DFT (r2SCAN) predicts that the C vacancy at the Si-core 90° Shockley partial in SiC (silicon carbide) [#216] (Burgers vector 1/6⟨112⟩, line along ⟨110⟩, glide plane (111), core structure: glide set, with the double-period reconstruction, one defect per 12.3 Å of line) (remark: not checked against measurements) has a Fermi level above the bulk VBM at which the defect at the core changes between charge states +2 and +1 of 0.69 eV, a Fermi level above the bulk VBM at which the defect at the core changes between charge states +1 and 0 of 0.91 eV, a +2/+1 charge-state transition energy in the bulk crystal, away from the dislocation, referenced to the bulk valence band edge of 1.31 eV and a +1/0 charge-state transition energy in the bulk crystal, away from the dislocation, referenced to the bulk valence band edge of 1.53 eV.